## rhombohedral CsRb2Ag3Bi2 (space group R-3m, No. 166), point defect Zn_Ag, substitution level 1/12
SevenNet-l3i5+D3(BJ) (machine-learned potential) results
substitution energy: -0.1 eV

## (100) monoclinic PdIn surface (space group C2/m, No. 12), 17.7 Å thin film
r2SCAN results
mean nearest-neighbor separation: 2.720 angstrom
distance between the top and bottom atomic planes of the slab: 17.14 angstrom
shortest interatomic distance: 2.662 angstrom